DFT results

HSE06 gives monoclinic ThW<sub>2</sub>O<sub>8</sub> in No. 15 a calculated smallest direct band-gap energy E<sub>g</sub>,dir of 5.58 eV and a calculated E<sub>g</sub>^SOC of 5.40 eV.

r2SCAN predicts that Bi2CoFeO6 in P4mm has an E<sub>form</sub> of -1.36 eV atom⁻¹.

r2SCAN predicts that MnFe2Co3 in P4/mmm has a hyperbolic bandwidth of 0.00 eV, a C* (CIE L*C*h) of 1, a L* colour parameter of 78, an a* (+ red, − green) of 1, a CIELAB yellow-blue coordinate b* of 1 and a plasma energy (minimum over polarisation directions) of 4.65 eV.

When PtSi (Pnma) is measured, the work function is 5.4 eV (300 K). r2SCAN predicts that a (110)-oriented surface of MnP-type PtSi has a vacuum work function of 4.81 eV.

r2SCAN predicts that Ru2Ge in Pnma has a G of 98 GPa and an E of 259 GPa.

G₀W₀@r2SCAN predicts that monoclinic CaCu<sub>2</sub>Sn<sub>2</sub> in No. 12 has an excited-electron lifetime at 2 eV from one-shot GW of 14.7 fs, an electron inelastic mean free path λ at 2 eV in the G0W0 approximation of 8.0 nm, an electron inelastic mean free path λ at 5 eV in the G0W0 approximation of 1.2 nm, a G0W0 hole lifetime at 2 eV of 8.3 fs and a hot-hole inelastic mean free path λ<sub>h</sub> at 2 eV from one-shot GW of 3.6 nm.

a thermal average over PBEsol's bands (fitted to HSE06's, with spin-orbit coupling) gives tetragonal Cd<sub>3</sub>BeS<sub>4</sub> in No. 121 a conductivity effective mass of holes from the HSE06 band structure of 0.971 mₑ.

a fit to the RPA's screening (on r2SCAN's bands) predicts that Ag2BeSiTe4 in I-4 has a screening parameter μ of 1.18 Å⁻¹.